First-principles data

Ti3B8O6N8 in P-3 was studied in DFT-r2SCAN, where its theoretical density equals 2.86 g/cc, its signed distance to the hull of all other phases (positive above) equals 67 meV atom⁻¹ and its atomisation energy per atom equals 6.75 eV/atom. Within r2SCAN+rVV10, orthorhombic Be₂PoTe in No. 26 is found to have a total magnetic moment per atom of 0.0 μ_B/atom. PbSn7Te8 in R3m was studied in r2SCAN+rVV10, where its G equals 24 GPa and its Young's modulus (Y) equals 59 GPa. The (100) surface of Ag2Nb2WO8F2 in Pc was studied in HSE06, with the vacuum from r2SCAN, where its ionisation energy calculated with HSE06 equals 9.31 eV and its electron affinity (EA) from the HSE06 hybrid functional equals 6.55 eV.